First-principles data

ωB97X-D3(BJ) predicts that SiH₂I₂ + SiHCl₃ → SiH₂ISiCl₃ + HI (silylation, gas phase) has a Si–I interatomic distance for the bond that reacts in the first reactant of 2.41 Å, a Mayer bond order in reactant 1 of the Si–I bond involved in the reaction of 1.18, a Hirshfeld partial charge on the Si atom of the first reactant of 0.24 e, a r(H-Si) for the reacting bond of reactant 2 of 1.47 Å and a Mayer bond order of the reacting H-Si bond in the second reactant of 0.94.

ωB97X-D3(BJ) predicts that the gas-phase reaction SiBr₂I₂ + HI → SiBrI₃ + HBr has a r(Si–I) for the bond formed in the first product of 2.40 Å, a BO_Mayer(Si–I) of the new bond in product 1 of 1.23, a net atomic charge of Si in the first product by Hirshfeld partitioning of 0.18 e, a length of the newly formed H–Br bond in the second product of 1.42 Å and a H-Br Mayer BO (bond formed, product 2) of 0.99.